DFT results

When the (010) face of platinum palladium telluride (PtPdTe4) in P2_1/c, monoclinic (10.2 Å film) is calculated with DFT-PBEsol, the work function is 4.54 eV.

When the (100) face of niobium rhenium germanide (NbReGe4) in C2/m, monoclinic (8.3 Å film) is calculated with DFT-PBEsol, the work function is 4.67 eV.

When a two-dimensional crystal of zirconium tin selenide (ZrSnSe4) is calculated with DFT-PBE (remark: doubtful), the work function is 5.74 eV.

When the (010) surface of Sb2Te3 in Immm (6.2 Å film) is calculated with DFT-PBEsol, the work function is 4.10 eV. In experiments on Sb2Te3 (R-3m), the work function is 4.45 eV (bulk material value).

We ran DFT-PBE on the (001) face of zirconium titanium nitride (ZrTi4N5) in I4/m, tetragonal (6.4 Å film) and found that its work function is 2.71 eV.

When the Ta2As3P (010) surface in Cm, monoclinic (5.0 Å film) is calculated with DFT-r2SCAN, the work function is 4.53 eV.

We ran DFT-PBE on a (111) slab of Ag (about 10 Å thick, with Sn for the outermost Ag) and found that its work function is 3.82 eV.

When the θ-Al2Cu (100) surface (9.1 Å film) is calculated with DFT-PBE, the work function is 4.08 eV.

When the (010) face of cadmium zinc oxide (CdZnO2) in Pmn2_1, orthorhombic (12.2 Å film) is calculated with DFT-PBE, the work function is 5.51 eV.

When the (10-10) face of zirconium nitride (ZrN) in P6_3/mmc, hexagonal (11.0 Å film) is calculated with DFT-PBE, the work function is 3.41 eV. When ZrN (Fm-3m) is measured, the work function is 3.9 eV.

We ran DFT-PBE on V substituting for Mo in a sheet of WMoS4 (under +2% of biaxial strain in its plane, 25% V) and found that its work function is 5.80 eV.

When the (101) face of thorium silicide (Th3Si2) in P4/mbm, tetragonal (7.3 Å film) is calculated with r2SCAN+SOC, the work function is 3.20 eV.

We ran DFT-PBEsol on the SiC (10-10) surface in P6_3/mmc, hexagonal (7.4 Å film) and found that its work function is 6.06 eV. In experiments on SiC (phase not stated), the work function is 3.5 eV (apparent (Richardson) work function, thermionic emission).

We ran DFT-PBE on a (11-20) film of Li (about 8 Å thick) and found that its work function is 2.97 eV.

When a sheet of MoSe2 is calculated with DFT-PBEsol, the work function is 5.07 eV.

We ran DFT-PBEsol on the (001) surface of ZrS in P4/nmm (16.1 Å film) and found that its work function is 3.47 eV.

When the (110) surface of CoPt2Cu in Pmmm (4.3 Å film) is calculated with DFT-PBEsol, the work function is 5.38 eV.

When the (100) face of tungsten molybdenum silicide (WMoSi4) in Cmmm, orthorhombic (6.8 Å film) is calculated with DFT-PBE, the work function is 4.25 eV.

When the SiC2 (11-20) surface in P-3m1, trigonal (7.3 Å film) is calculated with DFT-PBEsol, the work function is 4.89 eV.

We ran SCAN on the (11-20) face of tantalum phosphide (TaP) in P-6m2, hexagonal (6.6 Å film) and found that its work function is 4.17 eV.

We ran PBE+D3(BJ) on a sheet of FeNbTe3 in P21/m (2 layers) and found that its work function is 4.73 eV.

When the NiAs-type NiTe (10-10) surface in P6_3/mmc, hexagonal (3.4 Å film) is calculated with DFT-PBEsol, the work function is 4.41 eV.

When the Te-I (10-11) surface (12.6 Å film) is calculated with rSCAN (remark: doubtful: the cells may differ in a second way, such as a distortion that only some of them made, so their differences needn't come from the stated change), the work function is 4.82 eV. In experiments on Te (P3121), the work function is 4.7 eV (polycrystal, preferred literature value).

When In substituting for Ge in a sheet of GeS2 (25% In) is calculated with DFT (LDA), the work function is 5.85 eV.